r²SCAN+U predicts that RbCrF4 [C2/c] has a heat of formation of -3.11 eV per atom.
r²SCAN predicts that Mg2AgGa3 [Cmcm] has an atomic volume of 18.2 Å³ per atom.
r²SCAN gives Ni5Si [P4/mmm] (remark: the magnetic order is undecided) a net magnetic moment μ of 0.34 μB/atom.
r²SCAN gives CuZn2AlSe4 [I-42m] a D_calc of 5.03 g cm⁻³, a formation energy with respect to competing phases of 0 meV atom⁻¹ and a crystal binding energy relative to isolated atoms of 3.37 eV per atom.